Simulation summary

ThGa2 [P6/mmm], -0.75% biaxial strain in the (0001) plane by LDA => N(E) within ~0.2 eV of EF 0.242 states/eV per atom, average Fermi velocity 4.894 10⁵ m/s, elastic strain energy 1.514 meV atom⁻¹, mean biaxial stress (tension positive) -1.512 GPa